DFT results

HSE06+D3 gives the silver zinc gallium selenide AgZnGaSe₃ in #122 an E_form of -0.6 eV/atom.